1. F6 Fe1 Mo1 [R3̄], (011̄2) surface plane: r2SCAN+U surface formation energy 0.68 J m⁻²
2. Co1 Ge1 N1 S2 [P4/mmm]: r2SCAN+rVV10 volume per atom 20.7 A^3/atom
3. Cr4 Lu1 Sc1 Si4 [P4/mmm]: PBEsol mass density 6.04 g cm⁻³, energy above the lowest-energy combination of other phases 146 meV per atom, N(E_F) 0.35 per eV per atom
4. In6 Ir1 O12 [R3̄]: r²SCAN energy gain ΔE of the lowest spin order identified, collinear or noncollinear, vs. the candidate's own order 0.0 meV per magnetic atom, noncollinear stabilization energy with the crystal structure held fixed 0.0 meV per magnetic atom, noncollinear stabilization energy relative to the most stable collinear configuration 0.0 meV per magnetic atom, noncoplanar energy gain ΔE vs. the lowest collinear or coplanar spin arrangement 0.0 meV per magnetic atom, ΔE = E(FM) − E(lowest order, noncollinear included) 5 meV per magnetic atom, magnetization allowing for noncollinear spins 0.00 T
5. Cr3 Ga1 [Pm3̄n]: r²SCAN bulk modulus B_0 92 GPa
6. Ca3RhBi3 [C2/m]: r²SCAN volume per atom 31.2 A^3/atom
7. FeB [Cmcm]: r²SCAN shear modulus μ 179 GPa, E 436 GPa [experimental value: FeB (Pnma): Young's modulus = 343 GPa (298 K)]
8. Cl9 Mn5 Te1 [P2₁/c]: r2SCAN+rVV10 total magnetic moment per atom 0.00 Bohr magnetons per atom
9. Sn2VO5 [P21/c]: r2SCAN+U+rVV10 total magnetic moment per atom 0.00 Bohr magnetons per atom
10. W2Mo2CH2 [Pbam]: r²SCAN mass density 13.21 g cm⁻³, energy above the lowest-energy combination of other phases 98 meV per atom, cohesive energy 5.67 eV/atom, N(E_F) 0.34 per eV per atom
11. Hf1 Se3 Ti1 [P3̄1m]: r2SCAN+rVV10 mass density 7.05 g cm⁻³, energy above the lowest-energy combination of other phases 22 meV per atom, cohesive energy 5.37 eV/atom, N(E_F) 0.40 per eV per atom
12. Cs2NiMnO4 [P2]: r2SCAN+U (remark: the magnetic order is undecided) largest atomic magnetic moment 3.56 Bohr magnetons, magnetization 0.24 T, E(lowest non-FM order) − E(FM) -95 meV per magnetic atom
13. V3NiSb5 [Cmc21]: r2SCAN+rVV10 volume per atom 20.0 A^3/atom
14. Li2CaNiO3 [R3m]: r²SCAN volume per atom 9.8 A^3/atom
15. Fe1 Ho1 Mn1 Si2 [Cccm]: r²SCAN volume per atom 15.3 A^3/atom
16. Mn2 Nb1 Si1 [Fm3̄m], double counting: fixed, bands: r2scan, kelvin: 600: r2SCAN+DMFT at 600 K with a fixed double counting, paramagnetic E_g (DMFT, paramagnetic) 0.0 eV, largest PM-state long-lived site magnetic moment along one axis calculated with DMFT 0.53 Bohr magnetons, largest single-axis instantaneous local moment from dynamical mean-field theory 1.93 Bohr magnetons
17. Ga1 Nb1 O2 [P1̄]: r²SCAN total magnetic moment per atom 0.00 Bohr magnetons per atom
18. MnCo2As [Fm-3m], (110) surface: r²SCAN surface formation energy 1.59 J m⁻²
19. Ga4 Mn1 N4 V7 [P6₃mc]: r²SCAN enthalpy of formation -0.82 eV/atom
20. Cr2B [I4/mcm], (111) surface, no spin: r²SCAN work function Φ 4.40 eV [experimental value: Cr2B (phase not stated): work function = 2.58 eV (298 K)]
21. K7 Sb1 Te13 Ti7 [P1]: r²SCAN enthalpy of formation -0.99 eV/atom
22. beta-tin Ge [I41/amd]: r²SCAN enthalpy of formation 0.36 eV/atom
23. BaIr2O5 [P-1]: r²SCAN largest atomic magnetic moment 0.39 Bohr magnetons, magnetization 0.00 T, E(lowest non-FM order) − E(FM) -8.9 meV per magnetic atom
24. Al2 N4 Si1 Zn1 [Cmc2₁]: r²SCAN volume per atom 10.3 A^3/atom